Computed values

compound & case & method & remark & result \\
\hline
a-SiO$_2$ slab carrying 1.4 free OH per nm² of surface & etch step (*O)SiF3 + HF(g) + NH3(g) → *OH + NH3(g) + SiF4(g) (HF breaking the last Si-O back bond, with NH3 as the proton's relay; once the site has reacted with 2 HF), Si site with initial Si-F bond lengths of 1.56, 1.57 and 1.58 Å and Si-O of 1.59 Å, cleavage of the 1.59 Å bond, 1.45 nm² surface cell & r²SCAN+rVV10 & this method missed its lab check on barriers; a barrierless path may exist; a higher saddle may lie on the way; one patch of a glass that a learned potential made; one site of one small amorphous model; the saddle covers only a later part of the step; the saddle covers only part of the step; the surface is metastable, as it has a lower form & reverse activation energy relative to the adsorbed products 0.06 eV \\
H-terminated Si(100)-(2×1) (one H per dimer atom) & band of the skeletal bend at C bonded to three C and Ru (the higher in wavenumber of 2 such; 2 modes per cell) at the reacting site after the step Si-H* + Ru(EtCp)(dmpd) → Si-Ru(EtCp)* + Hdmpd (dmpd = 2,4-dimethylpentadienyl), lateral cell size 1.2 nm² & r²SCAN+rVV10 & not checked against measurements; the product may have lower forms & IR band intensity per simulation cell (electric field along the surface normal) 1.0 km/mol \\